Calculated properties

Mg on C's site next to Sn on C's site in C (Fd-3m) (charge +2, spin 1, about C3v symmetry, nucleus: C with 4 C at 1.53 to 1.55 Å, 2.37 Å from the atom with the most spin, mean of 3 alike) was studied in PBEsol on HSE06 geometries (remark: probably depends on the cell's size), where its carbon-13 contact hyperfine coupling equals 3.90 MHz, its b(¹³C) (where A∥ = a + 2b) equals 1.42 MHz and its spin-up minus spin-down electron count in the atom's Voronoi cell equals 0.020 electrons.